According to GW (G0W0@PBE), NaNCO (space group R3m) (-2.4% biaxial strain in the (0001) plane) has a calculated smallest direct gap of 7.863 eV.